Calculated properties

Task: estimate the DFT (PBEsol) result for the band of the Si-O stretch of OH bonded to Si (mixed with the wag of SiH2 bonded to N and O; the lower in wavenumber of 2 such; 2 modes per cell) at the reacting site after the step O-SiMe3* + SiH2(NEt2)2 → O-SiH2(NEt2)* + SiMe3(NEt2) (earlier: SiMe3(NMe2) binds at O-H and loses NMe2 as HNMe2) on (101) surface of α-cristobalite SiO₂ with 4.9 Q³ silanols/nm² (1.6 nm² cell) (remark: not checked against measurements; the product may have lower forms).
Answer: infrared intensity (per cell, field normal to the surface) 73 km/mol

Task: estimate the DFT (PBEsol) result for the band of the rock of SiH2 bonded to two Ge (one mode per cell) at the reacting site before the step SiH2* → SiH* + H* (bridging neighbouring atoms of two dimers in one row (Ge and Ge)) on otherwise clean Si(001)-(2×1) surface (2.4 nm² cell) (remark: not checked against measurements).
Answer: infrared intensity (per cell, field normal to the surface) 0.5 km/mol